| Crystal | Case | Functional | Mean B–Si distance over 3 neighbors of the defect B atom in a 64-site cell with one k-point [Å] | Al–B bond length at the defect (64-site supercell, single k-point) [Å] |
|---|---|---|---|---|
| diamond cubic elemental silicon | B(Si)–Al(Si) complex, charge -1, C3v symmetry | RPBE at r²SCAN's lattice | 2.046 | 2.216 |